Relaxed structures from a DFT study of S on O's site next to interstitial O in HfO2 (P21/c)

They can include metastable forms and reference structures, such as a clean host or a free molecule. Learned potentials proposed many of the starting structures, and made any amorphous part.

A periodic cell (Hf48O96S, charge -2), relaxed in HSE06:
145
Lattice="-4.2463 10.3485 -5.2284 4.2463 10.3485 5.2284 11.134 -5.1742 -5.2284" pbc="T T T"
Hf 7.818 7.692 -8.976
O 6.128 6.483 -7.946
O 6.667 9.143 -7.767
O 6.597 3.865 -7.706
O 8.508 1.738 -7.019
O 3.384 6.885 -7.026
Hf 5.089 2.798 -6.764
O 8.38 7.17 -6.804
Hf 5.139 7.951 -6.764
Hf -0.015 7.984 -6.73
Hf 7.382 5.417 -6.392
Hf 7.314 0.221 -6.311
Hf 2.215 5.38 -6.314
Hf 2.24 10.573 -6.343
Hf 7.351 10.577 -6.333
O 9.094 4.293 -6.061
O 9.021 -0.872 -6.035
O 3.875 4.224 -5.97
O 3.948 9.48 -6.04
O 9.118 9.586 -6.038
O -1.162 9.471 -5.912
O 10.813 -3.844 -5.359
O 5.756 1.336 -5.355
O 5.778 11.685 -5.362
O 10.897 1.34 -5.337
O 0.638 6.473 -5.336
O 5.751 6.482 -5.333
O 10.9 6.501 -5.328
O 0.66 11.593 -5.311
O 10.917 11.665 -5.341
O 6.231 3.843 -5.114
O 1.215 8.944 -5.121
O 6.263 9.01 -5.141
O 8.088 11.237 -4.456
O 8.059 0.896 -4.433
O 2.958 6.007 -4.414
O 8.075 5.992 -4.432
O 2.967 11.224 -4.427
Hf 4.677 10.118 -4.169
Hf 9.755 -0.186 -4.144
Hf 4.673 4.891 -4.09
Hf 9.799 4.948 -4.149
Hf -0.254 10.031 -4.077
Hf 9.801 10.151 -4.135
Hf 9.834 15.336 -4.144
Hf 6.862 2.401 -3.68
Hf 12.032 2.38 -3.703
Hf 1.809 7.487 -3.688
Hf 6.9 7.501 -3.736
Hf 12.018 7.543 -3.683
Hf 1.775 12.726 -3.692
Hf 6.907 12.735 -3.739
Hf 12.08 12.725 -3.713
S -2.56 10.587 -3.573
O -1.359 8.294 -3.502
O 8.587 -1.691 -3.406
O 8.622 3.458 -3.417
O 3.504 8.619 -3.423
O 8.612 8.619 -3.444
O 3.492 13.815 -3.413
O 8.577 13.859 -3.421
O 3.417 3.442 -3.309
O -1.617 13.884 -3.337
O 5.321 11.605 -2.76
O 5.372 1.243 -2.725
O 10.451 1.282 -2.74
O 0.262 6.351 -2.697
O 5.307 6.414 -2.726
O 10.445 6.421 -2.73
O 0.231 11.598 -2.704
O 10.482 11.599 -2.743
O 5.312 16.783 -2.724
O 5.79 -1.263 -2.481
O 0.712 3.868 -2.497
O 5.803 3.905 -2.504
O 10.936 3.929 -2.507
O 0.759 9.08 -2.472
O 5.809 9.067 -2.543
O 10.91 9.081 -2.484
O 0.7 14.272 -2.473
O 5.806 14.271 -2.513
O 2.748 1.157 -2.332
O 7.674 12.003 -1.947
O 7.674 1.708 -1.815
O 12.758 1.743 -1.816
O 7.626 6.843 -1.84
O 2.525 6.911 -1.79
O 12.756 6.897 -1.813
O 2.534 12.061 -1.804
O 2.514 17.245 -1.792
Hf -0.887 2.802 -1.524
Hf 9.364 2.814 -1.539
Hf -0.876 7.932 -1.525
Hf 4.248 7.976 -1.53
Hf 9.328 7.961 -1.534
Hf -0.921 13.175 -1.477
Hf 4.24 13.154 -1.543
Hf 3.881 2.607 -1.401
Hf 6.467 10.562 -1.171
Hf 6.41 5.336 -1.1
Hf 1.349 5.371 -1.081
Hf 11.591 5.396 -1.077
Hf 1.355 10.574 -1.057
Hf 1.335 15.73 -1.079
Hf 1.406 0.301 -1.024
O 8.155 4.293 -0.796
O 13.284 4.306 -0.805
O 3.121 4.421 -0.821
O 8.145 9.424 -0.809
O 3.074 9.48 -0.792
O 3.056 14.641 -0.803
O 2.188 2.081 -0.247
O 4.897 6.522 -0.105
O 9.998 6.518 -0.112
O 4.886 11.652 -0.145
O 0.175 3.914 0.086
O 10.472 3.862 0.094
O 0.261 9.023 0.116
O 5.388 9.028 0.104
O 10.451 9.041 0.137
O 0.23 14.177 0.135
O 5.355 14.171 0.087
O 0.183 19.289 0.059
O 5.345 3.813 0.162
O 7.305 11.363 0.512
O 2.072 6.049 0.816
O 7.193 6.055 0.806
O 12.313 6.06 0.804
O 2.089 11.229 0.816
O 2.045 16.312 0.83
Hf 3.823 4.985 1.098
Hf 8.905 4.975 1.077
Hf 3.814 10.128 1.102
Hf 8.874 10.18 1.093
Hf 3.804 15.279 1.093
Hf 6.022 12.645 1.447
Hf 6.023 7.569 1.535
Hf 11.132 7.561 1.536
O 2.616 8.644 1.806
O 7.716 8.676 1.846
O 2.613 13.796 1.815
O 4.458 6.447 2.503
O 4.459 11.637 2.5
O 4.929 9.117 2.716
Hf 3.366 7.992 3.701

A periodic cell (Hf48O96S, charge -2), relaxed in DD-r2SCAN (22% exact exchange):
145
Lattice="-4.2408 10.328 -5.2028 4.2408 10.328 5.2028 11.0645 -5.164 -5.2028" pbc="T T T"
Hf 7.747 7.685 -8.933
O 6.073 6.469 -7.899
O 6.549 3.861 -7.669
O 6.617 9.129 -7.73
O 8.435 1.754 -6.965
O 3.336 6.891 -6.972
Hf 5.048 2.791 -6.729
O 8.304 7.168 -6.739
Hf 5.096 7.936 -6.725
Hf -0.034 7.967 -6.69
Hf 7.326 5.403 -6.351
Hf 7.257 0.221 -6.275
Hf 2.185 5.369 -6.28
Hf 2.21 10.552 -6.308
Hf 7.298 10.554 -6.299
O 8.971 -0.848 -6.018
O 3.852 4.233 -5.952
O 9.042 4.298 -6.032
O 3.924 9.482 -6.023
O 9.073 9.588 -6.024
O -1.165 9.459 -5.882
O 10.74 -3.829 -5.322
O 5.708 1.342 -5.32
O 10.825 1.342 -5.301
O 0.614 6.464 -5.299
O 5.7 6.473 -5.298
O 10.826 6.491 -5.291
O 0.634 11.573 -5.277
O 10.844 11.649 -5.304
O 5.729 11.665 -5.327
O 6.195 3.84 -5.09
O 1.204 8.927 -5.096
O 6.223 8.993 -5.117
O 7.994 0.881 -4.391
O 2.919 5.981 -4.373
O 8.009 5.963 -4.386
O 2.925 11.183 -4.383
O 8.022 11.195 -4.415
Hf 9.697 -0.177 -4.119
Hf 4.641 4.89 -4.067
Hf 9.742 4.943 -4.121
Hf -0.256 10.013 -4.052
Hf 4.644 10.102 -4.144
Hf 9.744 10.136 -4.112
Hf 9.774 15.312 -4.12
Hf 6.82 2.404 -3.659
Hf 11.964 2.379 -3.68
Hf 1.789 7.476 -3.665
Hf 6.857 7.492 -3.715
Hf 11.948 7.534 -3.66
Hf 1.755 12.706 -3.669
Hf 6.861 12.714 -3.721
Hf 12.011 12.707 -3.69
O -1.357 8.274 -3.489
S -2.544 10.586 -3.55
O 8.547 -1.701 -3.401
O 8.584 3.436 -3.408
O 3.49 8.585 -3.417
O 8.575 8.587 -3.44
O 3.479 13.772 -3.409
O 8.54 13.815 -3.423
O 3.399 3.428 -3.301
O -1.607 13.834 -3.328
O 5.338 1.249 -2.702
O 10.388 1.28 -2.717
O 0.248 6.338 -2.673
O 5.269 6.402 -2.703
O 10.382 6.41 -2.705
O 0.223 11.575 -2.678
O 5.279 11.583 -2.739
O 10.417 11.577 -2.721
O 5.272 16.752 -2.702
O 5.757 -1.253 -2.467
O 0.709 3.864 -2.485
O 5.768 3.901 -2.489
O 10.884 3.925 -2.495
O 0.755 9.063 -2.458
O 5.78 9.053 -2.533
O 10.856 9.068 -2.472
O 0.696 14.246 -2.461
O 5.778 14.248 -2.503
O 2.744 1.138 -2.328
O 7.62 11.999 -1.928
O 7.621 1.725 -1.783
O 12.678 1.763 -1.783
O 2.496 6.915 -1.759
O 7.572 6.851 -1.81
O 12.677 6.907 -1.783
O 2.506 12.059 -1.772
O 2.485 17.229 -1.764
Hf -0.885 2.798 -1.51
Hf 9.317 2.809 -1.525
Hf -0.874 7.915 -1.51
Hf 9.279 7.947 -1.519
Hf 4.227 7.959 -1.517
Hf -0.924 13.143 -1.464
Hf 4.217 13.128 -1.53
Hf 3.868 2.603 -1.399
Hf 6.43 10.543 -1.166
Hf 6.375 5.327 -1.089
Hf 1.343 5.357 -1.071
Hf 11.53 5.387 -1.068
Hf 1.324 15.697 -1.069
Hf 1.401 0.301 -1.022
Hf 1.346 10.552 -1.046
O 8.126 4.306 -0.803
O 13.233 4.321 -0.817
O 3.119 4.426 -0.826
O 8.114 9.426 -0.816
O 3.071 9.482 -0.8
O 3.053 14.635 -0.811
O 2.158 2.099 -0.274
O 4.867 6.514 -0.093
O 9.944 6.512 -0.101
O 4.854 11.633 -0.134
O 0.175 3.911 0.086
O 10.427 3.857 0.092
O 0.267 9.004 0.116
O 5.37 9.013 0.103
O 10.403 9.029 0.139
O 0.235 14.149 0.134
O 5.336 14.143 0.087
O 0.192 19.257 0.061
O 5.326 3.804 0.159
O 7.266 11.347 0.506
O 2.052 6.015 0.836
O 7.149 6.03 0.823
O 12.243 6.035 0.82
O 2.069 11.189 0.835
O 2.026 16.267 0.848
Hf 3.808 4.975 1.1
Hf 8.867 4.971 1.077
Hf 3.801 10.113 1.102
Hf 8.826 10.174 1.097
Hf 3.791 15.255 1.093
Hf 5.995 12.624 1.444
Hf 5.996 7.559 1.533
Hf 11.079 7.555 1.532
O 2.627 8.606 1.783
O 7.691 8.65 1.83
O 2.621 13.751 1.793
O 4.437 6.433 2.502
O 4.445 11.614 2.5
O 4.92 9.104 2.705
Hf 3.364 7.976 3.69
